ThCu₂Sn (space group P6₃/mmc)
functional: r²SCAN
density: 9.95 g/cm^3
E_compound − E_competing phases: -10 meV per atom
cohesive energy (E_coh): 4.67 eV/atom
DOS at the Fermi level: 0.12 per eV per atom

karrooite (MgTi₂O₅)
functional: r²SCAN
density: 3.66 g/cm^3
E_compound − E_competing phases: -2 meV per atom
cohesive energy (E_coh): 6.44 eV/atom
lab value: density 3.58 g/cm³

KInSe2 (space group I4/mcm)
functional: r2SCAN+rVV10
density: 4.64 g/cm^3
E_compound − E_competing phases: -85 meV per atom
cohesive energy (E_coh): 3.34 eV/atom

CsMo3S3 (space group P63/m)
functional: r²SCAN
density: 5.05 g/cm^3
E_compound − E_competing phases: -64 meV per atom
cohesive energy (E_coh): 4.75 eV/atom

LiCuS2 (space group Cccm)
functional: r²SCAN
density: 3.50 g/cm^3
cohesive energy (E_coh): 3.38 eV/atom

Zn₂SiO₅ (space group Imm2)
functional: r2SCAN+rVV10
density: 3.69 g/cm^3
E_compound − E_competing phases: 122 meV per atom
cohesive energy (E_coh): 4.69 eV/atom

hexagonal GeSb4Te7 (space group P-3m1)
functional: r2SCAN+D4
density: 6.30 g/cm^3
E_compound − E_competing phases: 8 meV per atom
lab value: density 6.503 g/cm³ (trigonal, calculated from lattice parameters)

Na₂MoF₆ (space group P-31m)
functional: r2SCAN+U
density: 3.52 g/cm^3
E_compound − E_competing phases: 11 meV per atom

C15 CaPt₂ (space group Fd-3m)
functional: r²SCAN
density: 12.78 g/cm^3
E_compound − E_competing phases: -99 meV per atom
cohesive energy (E_coh): 5.50 eV/atom
DOS at the Fermi level: 0.68 per eV per atom

olivine-type Ca₂SiS₄
functional: r²SCAN
density: 2.27 g/cm^3
E_compound − E_competing phases: -40 meV per atom
cohesive energy (E_coh): 4.72 eV/atom

V₅O₉ (space group P1)
functional: r2SCAN+U
density: 4.67 g/cm^3
E_compound − E_competing phases: -1 meV per atom

ZrFe₆Ge₄ (space group R-3m)
functional: r²SCAN
density: 7.92 g/cm^3
E_compound − E_competing phases: 4 meV per atom
cohesive energy (E_coh): 4.69 eV/atom
DOS at the Fermi level: 0.35 per eV per atom

Ti₂SnC MAX phase
functional: r²SCAN
density: 6.32 g/cm^3
E_compound − E_competing phases: -40 meV per atom
cohesive energy (E_coh): 5.86 eV/atom
DOS at the Fermi level: 0.43 per eV per atom
lab value: density 6.36 g/cm³ (211 MAX phase, theoretical density from lattice parameters)

Er₃Fe₂Si₃ (space group Cmcm)
functional: r²SCAN
density: 7.98 g/cm^3
E_compound − E_competing phases: 13 meV per atom
DOS at the Fermi level: 0.36 per eV per atom

C15 ScIr₂
functional: r²SCAN
density: 14.32 g/cm^3
E_compound − E_competing phases: 37 meV per atom
cohesive energy (E_coh): 6.90 eV/atom
DOS at the Fermi level: 0.61 per eV per atom

thortveitite-type Sc2Ge2O7 (space group C2/m)
functional: r²SCAN
density: 4.19 g/cm^3
E_compound − E_competing phases: 17 meV per atom
cohesive energy (E_coh): 5.97 eV/atom

LaScGe (space group I4/mmm), spin polarisation off
functional: r²SCAN
density: 5.48 g/cm^3
cohesive energy (E_coh): 4.75 eV/atom
DOS at the Fermi level: 1.23 per eV per atom

CuCrTeO6 (space group Pnn2)
functional: r²SCAN
density: 6.09 g/cm^3
E_compound − E_competing phases: 19 meV per atom
cohesive energy (E_coh): 4.31 eV/atom

Y₂NiZn₁₆ (space group R3m)
functional: r²SCAN
density: 7.36 g/cm^3
E_compound − E_competing phases: 25 meV per atom
cohesive energy (E_coh): 2.20 eV/atom
DOS at the Fermi level: 0.35 per eV per atom

Mg₂Al₂Se₄S (space group P-3m1)
functional: r²SCAN
density: 3.61 g/cm^3
E_compound − E_competing phases: 34 meV per atom
cohesive energy (E_coh): 3.88 eV/atom

MgSbF5 (space group P21/c)
functional: r²SCAN
density: 4.17 g/cm^3
E_compound − E_competing phases: 39 meV per atom
cohesive energy (E_coh): 4.26 eV/atom

YAsS₄ (space group P-1)
functional: r2SCAN+rVV10
density: 3.30 g/cm^3
E_compound − E_competing phases: 67 meV per atom
cohesive energy (E_coh): 4.31 eV/atom

α-SrCN₂
functional: r²SCAN
density: 3.18 g/cm^3
E_compound − E_competing phases: -416 meV per atom
cohesive energy (E_coh): 5.73 eV/atom

Ga4GeSb2Te (space group I-42m)
functional: r2SCAN+rVV10
density: 5.49 g/cm^3
E_compound − E_competing phases: 5 meV per atom
cohesive energy (E_coh): 3.25 eV/atom